First-principles data

Task: estimate the LDA result for tetragonal Fe<sub>2</sub>Co<sub>3</sub>Ag<sub>3</sub> (space group No. 99) (+1.5% uniaxial strain along [001], other dimensions held).
Answer: average DOS within approximately ±0.2 eV of the Fermi level 0.797 states/eV per atom, largest atomic spin magnetic moment 2.746 μ_B, ΔE vs. the undeformed cell 1.691 meV per atom and uniaxial stress (+ tensile, − compressive) 3.097 GPa

Task: estimate the PBEsol result for Sc2AlP3 (space group P-6m2) (at 5 GPa).
Answer: average DOS within approximately ±0.2 eV of the Fermi level 0.194 states/eV per atom

Task: estimate the WC result for orthorhombic HfTiSi<sub>2</sub> (space group No. 26) (-3% uniaxial strain along [010], other dimensions held).
Answer: average DOS within approximately ±0.2 eV of the Fermi level 0.250 states/eV per atom

Task: estimate the r2SCAN result for monoclinic ZrTi<sub>4</sub>N<sub>5</sub> (space group No. 12) (-2% uniaxial strain along [010]).
Answer: average DOS within approximately ±0.2 eV of the Fermi level 0.388 states/eV per atom

Q: What does vdW-DF2 give for HfTaC2 (space group R-3m)?
A: The average DOS within approximately ±0.2 eV of the Fermi level is 0.252 states/eV per atom.

In the lab, unstrained MnFeAs (P4/nmm) shows an ordered moment of 3.6 μB (for Mn, neutron diffraction).
Task: estimate the PBEsol result for hexagonal MnFeAs (space group No. 189) (+2% biaxial strain in the (0001) plane).
Answer: average DOS within approximately ±0.2 eV of the Fermi level 0.603 states/eV per atom, electron spin polarization in an energy window around E<sub>F</sub> -57.14 % and largest atomic spin magnetic moment 2.941 μ_B

Q: What does LDA give for rhombohedral Fe<sub>2</sub>Co (space group No. 155)?
A: The average DOS within approximately ±0.2 eV of the Fermi level is 1.400 states/eV per atom.

Task: estimate the LDA result for rhombohedral Zr<sub>6</sub>CN<sub>3</sub> (space group No. 146).
Answer: average DOS within approximately ±0.2 eV of the Fermi level 0.623 states/eV per atom

Task: estimate the SCAN result for monoclinic WMo<sub>4</sub>As<sub>4</sub>P (space group No. 8) (+2.4% biaxial strain in the (001) plane).
Answer: average DOS within approximately ±0.2 eV of the Fermi level 0.397 states/eV per atom

Q: What does r2SCAN+rVV10 give for trigonal WReS<sub>3</sub>Te (space group No. 156)?
A: The average DOS within approximately ±0.2 eV of the Fermi level is 0.292 states/eV per atom, the electron spin polarization in an energy window around E<sub>F</sub> is 53.41 % and the largest atomic spin magnetic moment is 0.690 μ_B.

Q: What does PBEsol give for RbLiAu2 (space group P4/mmm) (at 4 GPa)?
A: The average DOS within approximately ±0.2 eV of the Fermi level is 0.225 states/eV per atom.

Q: What does PBE give for AlSb (space group Cmcm) (+3% uniaxial strain along [010])?
A: The average DOS within approximately ±0.2 eV of the Fermi level is 0.422 states/eV per atom and the uniaxial stress (+ tensile, − compressive) is 0.531 GPa.

Task: estimate the LDA result for SbB3N4 (space group Pmm2) (on the lattice of AlB3N4).
Answer: average DOS within approximately ±0.2 eV of the Fermi level 0.302 states/eV per atom

Task: estimate the PBE result for monoclinic TiTaGeSi<sub>3</sub> (space group No. 5) (at 1.5 GPa).
Answer: average DOS within approximately ±0.2 eV of the Fermi level 0.270 states/eV per atom

Q: What does LDA give for BiGaPSb (space group Pmm2) (on the lattice of InGaPSb)?
A: The average DOS within approximately ±0.2 eV of the Fermi level is 0.330 states/eV per atom and the average Fermi velocity is 5.755 10⁵ m/s.

Task: estimate the r2SCAN result for orthorhombic Pt<sub>3</sub>Zn<sub>3</sub>Sn<sub>2</sub> (space group No. 25).
Answer: average DOS within approximately ±0.2 eV of the Fermi level 0.285 states/eV per atom